Computed values

SevenNet-0 (machine-learned potential) predicts that Ru2CaS5O in Cm has an elastic Debye temperature of 315.0 K.
GGA-PBEsol predicts that Ag3Ni2Co3 in Cmmm has an elastic Debye temperature of 365.3 K.
PET-OMat-S (machine-learned potential) gives Al2GaAs2Sb in Imm2 an elastic Debye temperature of 322.9 K.
MACE-MPA-0 (machine-learned potential) predicts that NiCoZr4 in Cmme has an elastic Debye temperature of 252.8 K.
r²SCAN gives RbCsH2Br3Cl in C2 an elastic Debye temperature of 132.6 K.
GGA-PBEsol predicts that Ga6VTi5 in Immm has an elastic Debye temperature of 465.7 K.
SevenNet-0 (machine-learned potential) gives Ba3Sr3La2In8 in I4/mmm an elastic Debye temperature of 130.8 K.
GGA-PBEsol predicts that Nb2MoZn in P4/mmm has an elastic Debye temperature of 390.2 K.
GGA-PBEsol predicts that Mn6MoTi5 in Immm has an elastic Debye temperature of 500.9 K.
PET-OMat-S (machine-learned potential) gives Rb2AsSnH in P21/m an elastic Debye temperature of 148.7 K.
r²SCAN gives La3MoW2N6 in C2/m an elastic Debye temperature of 491.5 K.
GGA-PBEsol predicts that Ag2B2SSe3 in C2 has an elastic Debye temperature of 256.9 K.